r2SCAN on HSE06 geometries run on α-quartz silica, Mg_{Si}–Cu_{i} center, charge +2, spin 3/2, about C1 symmetry, nucleus: Mg with 4 O at 1.91 to 1.95 Å, part of the defect, 1.95 Å from the atom with the most spin (remark: the isotropic part lacks core polarization) finished: isotropic ²⁵Mg hyperfine coupling a = 2.76 MHz, axial ²⁵Mg hyperfine coupling b (A∥ = a + 2b) = 0.05 MHz
r2SCAN ΔSCF on r2SCAN+rVV10 geometries run on (2×1)-reconstructed Si(100) surface with each dimer atom capped by one F, N atom (bonded to 2 C and Hf; N-C 1.45 Å, N-Hf 2.06 Å) of intact adsorbed HfCp(NMe2)3, θ = 0.85 nm⁻² (remark: its lab check passed, but had no case like this; partly dissociated, with a bond stretched by over 18%; at best metastable, as a reacted form is lower) finished: core-level N 1s binding energy (from the vacuum level of the adsorbate-free surface, calibrated to one measured line) = 403.48 eV
HSE run on 4H-SiC (P63mc), Be on Si's site next to Be on Si's site, 4H polytype, charge -1, spin 1/2, on the hexagonal site of Si and the hexagonal site of Si, about C1 symmetry, nucleus: Si with 4 C at 1.87 to 1.89 Å, 1.87 Å from the atom with the most spin (remark: the isotropic part lacks core polarization) finished: isotropic ²⁹Si hyperfine coupling a = 23.4 MHz, axial ²⁹Si hyperfine coupling b (A∥ = a + 2b) = 0.63 MHz
transition-state theory with Eckart tunneling on ωB97M-V//ωB97X-D3(BJ) run on the gas-phase ligand exchange RhF6 + Zn(C2H5)2 → Rh(C2H5)F5 + Zn(C2H5)F (remark: not checked against measurements; in ωB97M-V at 300 °C it's limited by collisions, so only an upper bound; overstated, as the saddle lies below the reactants; the pair may be trapped as a complex; another path may be far faster) finished: log10 of the reaction probability per collision (100 °C, high-pressure limit) = 0.0, log10 of the reaction probability per collision (200 °C, high-pressure limit) = 0.0, log10 of the reaction probability per collision (300 °C, high-pressure limit) = 0.0, log10 of the reaction probability per collision (400 °C, high-pressure limit) = 0.0
r2SCAN+rVV10 run on Cu(111) (clean surface), Al atom (bonded to 3 H and N, and to 3 Cu of the surface) of intact adsorbed AlH3(NEtMe2), θ = 1.14 nm⁻² (remark: at best metastable, as a reacted form is lower) finished: shortest bond length Al-H = 1.59 Å, longest bond length Al-H = 1.78 Å, bond length Al-N = 2.07 Å, shortest bond length Al-Cu (to the surface) = 2.46 Å, longest bond length Al-Cu (to the surface) = 2.76 Å, height above the adsorbate-free surface's top heavy atom = 2.1 Å
rev-vdW-DF2 run on Mo(110) (clean), band of the C-H stretch of CH3 bonded to Mo and Si (the 3rd highest in wavenumber of 3 such; one mode per cell) at the reacting site after the step SiHMe3 → SiMe3* + H*, in-plane cell area of 1.1 nm² (remark: not checked against measurements; the product may have lower forms) finished: infrared intensity (per cell, field normal to the surface) = 0.3 km/mol
r2SCAN+rVV10//rev-vdW-DF2 run on the reaction Si2H6* → 2 SiH3* on Si-terminated tetragonal MoSi2(112) precovered with 4.8 Cl per nm², 1.24 nm² cell (remark: not checked against measurements; the surface itself rearranges; the layer rearranges into a higher form than its reference, and a lower one may exist) finished: reaction energy (each species adsorbed separately) = -0.50 eV
LAK on r2SCAN geometries run on amorphous gallium zinc oxide with an atomic Ga:Zn ratio of 5:1, Ga atom (bonded to 4 O; 2.93 Å from the defect) at an O vacancy (charge 0; the missing O was bonded to 3 Ga; nearest metals Ga at 1.5 Å, Ga at 1.7 Å, Ga at 2.9 Å, Ga at 3.0 Å and Zn at 3.5 Å) (remark: such values missed their lab check; a learned potential made the glass) finished: quadrupole coupling C_Q of ⁷¹Ga = 9.0 MHz
HISS run on Ge dangling bond back-bonded to three Ge atoms near the HfO2/Ge(001) interface, 0.7 Å into the Ge from interface 2, the lower (001) face of Ge against HfO2, total charge 0, reaction: among the atoms of Ge• + HCl, a step that breaks Ge-Ge, Hf-O and O-H and forms Ge-H and Hf-Cl (remark: one path at one site in one model; an end point may not be fully relaxed; the path dips below its end; the products have a lower arrangement; not checked against measurements) finished: energy of the final state relative to the neutral dangling bond alone and HCl in the gas = 0.72 eV
HSE run on Cl on O's site in amorphous In-Ga-Zn oxide (In:Ga:Zn = 1:3:6), mean over sites (remark: a learned potential made the glass; not checked against measurements; some of the neutral vacancies are shallow in r2SCAN, and may ionise in a larger cell) finished: Fermi level, counted upwards from the conduction band minimum, at which the ion takes two electrons and parts into a neutral O vacancy and a distant ion (charge +1) = 0.29 eV
optB86b-vdW on r2SCAN geometries run on NbB2 (P6/mmm), Cr on Nb's site (remark: not checked against measurements) finished: solution energy (against bulk Cr and bulk Nb) = 1.41 eV
r²SCAN run on GaAs (gallium arsenide) (F-43m, #216), B_Ga at the As-core Lomer edge dislocation, Burgers vector 1/2⟨110⟩, line along ⟨110⟩, glide plane (001), core structure: 5/7 ring, one defect per 16.0 Å of line (remark: the crystal between the cell's cores is strongly sheared) finished: distance from B to its nearest atom (in the bulk, charge 0) = 2.17 Å, Löwdin charge of B (in the bulk, charge 0) = -0.37 e, relaxation volume (in the bulk, charge 0) = -21.4 Å³
GGA-PBEsol run on a-InGaZnO4 surface at a coverage of 6.9 OH/nm², band of the Ga-O stretch of OH bonded to Ga and In (2 modes per cell) at the reacting site after the step O-GaMe2* + H2O → O-GaMe(OH)* + CH4 (earlier: GaMe3 binds at O-H and loses Me as CH4), in-plane cell area of 1.2 nm² (remark: one small patch, and a learned potential made the glass; the product may have lower forms) finished: mean length of the stretching bonds = 1.903 Å
DD-PBE0 on HSE06 geometries run on wurtzite aluminum nitride (P63mc, #186), Li_{Al}–S_{N} center, charge +2, spin 3/2, about C3v symmetry, nucleus: S with 3 Al at 2.27 Å and 1 Li at 2.30 Å, part of the defect, 2.98 Å from the atom with the most spin (remark: the ground state is unsure; the isotropic part lacks core polarization) finished: isotropic ³³S hyperfine coupling a = 25.3 MHz, axial ³³S hyperfine coupling b (A∥ = a + 2b) = 2.95 MHz
rev-vdW-DF2 run on SiH4 adsorbed on Si-terminated IrSi(011) (axes b < a < c) precovered with 4.4 PF3 per nm², in-plane cell area 1.57 nm² finished: longest Si-H bond length within the adsorbate = 1.50 Å
r2SCAN+rVV10 run on uncovered Al(111) surface, reaction OMe* + H* → MeOH (ligand's removal by adsorbed hydrogen; following MeOH → OMe* + H*), A = 1.10 nm² per surface cell finished: H-O distance at the transition state (a bond that the reaction forms) = 1.36 Å, H-Al distance at the transition state (a bond that the reaction breaks, shorter of two) = 2.06 Å, H-Al distance at the transition state (a bond that the reaction breaks, longer of two) = 3.50 Å, O-Al distance at the transition state (a bond that the reaction breaks, shortest of 3) = 1.85 Å, O-Al distance at the transition state (a bond that the reaction breaks, longest of 3) = 3.82 Å, lower bound on the transition state's imaginary frequency = 1313 cm-1